Calculated properties

PET-OMAD-S (machine-learned potential) gives K<sub>2</sub>Mg<sub>2</sub>AsP (P2<sub>1</sub>/m) (superlattice period 2 + 2) a G<sub>H</sub> of 19.18 GPa, a Young's modulus E in the Hill approximation of 47.00 GPa, a polycrystalline Poisson's ratio ν (Hill average) of 0.225, a longitudinal sound velocity v<sub>l</sub> (polycrystalline) of 4.621 km s⁻¹, a transverse sound velocity v<sub>t</sub> of the polycrystalline aggregate of 2.752 km s⁻¹ and a Debye temperature Θ<sub>D</sub> from the average sound velocity of 308.4 K. PET-MAD-S 1.6 (machine-learned potential) gives In2Pb (C2/m) a G<sub>H</sub> of 4.40 GPa, a Young's modulus E in the Hill approximation of 12.77 GPa, a polycrystalline Poisson's ratio ν (Hill average) of 0.450, a longitudinal sound velocity v<sub>l</sub> (polycrystalline) of 2.370 km s⁻¹, a transverse sound velocity v<sub>t</sub> of the polycrystalline aggregate of 0.714 km s⁻¹ and a Debye temperature Θ<sub>D</sub> from the average sound velocity of 79.77 K. PET-OMat-S (machine-learned potential) predicts that IrRhCdAl (F-43m) has a G<sub>H</sub> of 63.65 GPa, a Young's modulus E in the Hill approximation of 171.0 GPa, a C11 of 255.0 GPa, a C12 of 144.7 GPa, a C44 of 70.01 GPa and a polycrystalline Poisson's ratio ν (Hill average) of 0.343. MACE-MPA-0 (machine-learned potential) predicts that Pd<sub>2</sub>CdZn<sub>6</sub> (P-62m) has a G<sub>H</sub> of 17.64 GPa, a Young's modulus E in the Hill approximation of 49.59 GPa, a C11 of 129.2 GPa, a C12 of 96.58 GPa, a C13 of 56.41 GPa and a C33 of 120.7 GPa. PET-OMat-S (machine-learned potential) predicts that RuAl<sub>7</sub> (P4/mmm) has a G<sub>H</sub> of 29.18 GPa, a Young's modulus E in the Hill approximation of 79.93 GPa, a C11 of 164.9 GPa, a C12 of 87.87 GPa, a C13 of 63.02 GPa and a C33 of 164.7 GPa. MACE-MPA-0 (machine-learned potential) predicts that Au2InAl3 (P-4m2) has a G<sub>H</sub> of 30.05 GPa, a Young's modulus E in the Hill approximation of 80.62 GPa, a C11 of 128.2 GPa, a C12 of 55.07 GPa, a C13 of 69.23 GPa and a C33 of 120.4 GPa. PET-OMAD-S (machine-learned potential) gives delafossite AgAlO<sub>2</sub> (R-3m) a G<sub>H</sub> of 63.45 GPa, a Young's modulus E in the Hill approximation of 168.7 GPa, a C11 of 296.0 GPa, a C12 of 82.74 GPa, a C13 of 68.59 GPa and a C33 of 480.6 GPa. SevenNet-l3i5 (machine-learned potential) predicts that NaAgF<sub>6</sub> (R-3) has a G<sub>H</sub> of 4.71 GPa, a Young's modulus E in the Hill approximation of 12.22 GPa, a C11 of 15.05 GPa, a C12 of 2.81 GPa, a C13 of 9.07 GPa and a C33 of 28.01 GPa. PET-MAD-S 1.6 (machine-learned potential) gives Sc<sub>2</sub>PdAl<sub>6</sub> (P-3m1) a G<sub>H</sub> of 43.56 GPa, a Young's modulus E in the Hill approximation of 111.9 GPa, a C11 of 159.4 GPa, a C12 of 38.49 GPa, a C13 of 61.70 GPa and a C33 of 137.5 GPa. r2SCAN gives tetragonal Na2MgSiTe4 (I-4, #82) (remark: doubtful: it relaxed to a cell whose proportions differ from the given one's by over 8%) a G<sub>H</sub> of 5.10 GPa, a Young's modulus E in the Hill approximation of 14.11 GPa, a C11 of 42.49 GPa, a C12 of 18.55 GPa and a C13 of 20.42 GPa. MACE-MPA-0 (machine-learned potential) predicts that Mg<sub>6</sub>PdIn<sub>2</sub> (P-62m) has a G<sub>H</sub> of 18.94 GPa, a Young's modulus E in the Hill approximation of 49.09 GPa, a C11 of 77.73 GPa, a C12 of 28.83 GPa, a C13 of 29.71 GPa and a C33 of 43.49 GPa. EAM (force field) predicts that Zr2AgAl3 (R-3m) has a G<sub>H</sub> of 31.69 GPa, a Young's modulus E in the Hill approximation of 86.97 GPa, a C11 of 158.4 GPa, a C12 of 94.41 GPa, a C13 of 89.89 GPa and a C33 of 154.2 GPa. As measured, ZrSiO4 (phase not stated) has a shear modulus of 109 GPa (isotropic average). As measured, ZrSiO4 (zircon, I41/amd) has a Young's modulus of 207 GPa (ceramic, sintered, 5-15% porosity). PBEsol predicts that ZrSiO<sub>4</sub> (P6<sub>3</sub>mc) has a G<sub>H</sub> of 20.12 GPa, a Young's modulus E in the Hill approximation of 56.80 GPa, a C11 of 137.4 GPa, a C12 of 96.71 GPa and a C13 of 89.84 GPa. MACE-MPA-0 (machine-learned potential) gives V<sub>7</sub>Cu (Im-3m) a G<sub>H</sub> of 50.32 GPa, a Young's modulus E in the Hill approximation of 137.1 GPa, a C11 of 227.6 GPa, a C12 of 134.3 GPa, a C44 of 52.91 GPa and a polycrystalline Poisson's ratio ν (Hill average) of 0.362. PBEsol gives Sr<sub>2</sub>MgBi<sub>2</sub> (Cmc2<sub>1</sub>) a G<sub>H</sub> of 17.02 GPa, a Young's modulus E in the Hill approximation of 42.67 GPa, a polycrystalline Poisson's ratio ν (Hill average) of 0.253, a longitudinal sound velocity v<sub>l</sub> (polycrystalline) of 2.949 km s⁻¹ and a transverse sound velocity v<sub>t</sub> of the polycrystalline aggregate of 1.695 km s⁻¹. PET-MAD-S 1.6 (machine-learned potential) gives Ca<sub>2</sub>Au<sub>2</sub>AsSb (P3m1) a G<sub>H</sub> of 27.67 GPa, a Young's modulus E in the Hill approximation of 70.82 GPa, a C11 of 130.9 GPa, a C12 of 73.09 GPa, a C13 of 21.07 GPa and a C33 of 57.24 GPa. LDA predicts that CsTlO<sub>2</sub> (R-3m) has a G<sub>H</sub> of 30.79 GPa, a Young's modulus E in the Hill approximation of 82.94 GPa, a C11 of 140.5 GPa, a C12 of 86.37 GPa and a C13 of 52.64 GPa. PET-OMat-S (machine-learned potential) gives Pd<sub>2</sub>AgB (R3m) a G<sub>H</sub> of 31.08 GPa, a Young's modulus E in the Hill approximation of 85.64 GPa, a C11 of 144.7 GPa, a C12 of 90.94 GPa, a C13 of 104.9 GPa and a C33 of 171.6 GPa. PBEsol gives Rb<sub>4</sub>PdPtSe<sub>4</sub> (C2/m) a G<sub>H</sub> of 14.82 GPa, a Young's modulus E in the Hill approximation of 38.21 GPa, a maximum phonon frequency at Γ (simulation cell) of 236.2 cm^-1, a Rb<sub>2</sub>PdSe<sub>2</sub>–Rb<sub>2</sub>PtSe<sub>2</sub> mixing energy (Immm endmembers as reference) of 1.569 meV/atom, a polycrystalline Poisson's ratio ν (Hill average) of 0.290 and a longitudinal sound velocity v<sub>l</sub> (polycrystalline) of 2.998 km s⁻¹. PET-OMAD-S (machine-learned potential) predicts that TaWTiC<sub>3</sub> (R3) has a G<sub>H</sub> of 143.2 GPa, a Young's modulus E in the Hill approximation of 365.9 GPa, a C11 of 456.2 GPa, a C12 of 151.1 GPa, a C13 of 160.2 GPa and a C33 of 644.9 GPa. PET-OMat-S (machine-learned potential) gives MgCdO2 (R3m) a G<sub>H</sub> of 32.21 GPa, a Young's modulus E in the Hill approximation of 87.09 GPa, a C11 of 142.2 GPa, a C12 of 67.21 GPa, a C13 of 69.04 GPa and a C33 of 196.7 GPa. optB88-vdW predicts that MgLi<sub>2</sub>SiTe<sub>4</sub> (I-42m) has a G<sub>H</sub> of 9.55 GPa, a Young's modulus E in the Hill approximation of 25.57 GPa, a C11 of 38.43 GPa, a C12 of 23.96 GPa and a C13 of 20.88 GPa. PET-OMAD-S (machine-learned potential) predicts that Sr2PtH4 (I4/mmm) has a G<sub>H</sub> of 26.10 GPa, a Young's modulus E in the Hill approximation of 65.44 GPa, a C11 of 90.43 GPa, a C12 of 23.60 GPa, a C13 of 19.43 GPa and a C33 of 92.79 GPa. SevenNet-l3i5+D3(BJ) (machine-learned potential) predicts that Cs<sub>4</sub>AuI<sub>2</sub>Cl (P2/m) has a G<sub>H</sub> of 3.79 GPa, a Young's modulus E in the Hill approximation of 10.16 GPa, a maximum phonon frequency at Γ (simulation cell) of 102.7 cm^-1, a polycrystalline Poisson's ratio ν (Hill average) of 0.342, a longitudinal sound velocity v<sub>l</sub> (polycrystalline) of 1.926 km s⁻¹ and a transverse sound velocity v<sub>t</sub> of the polycrystalline aggregate of 0.944 km s⁻¹.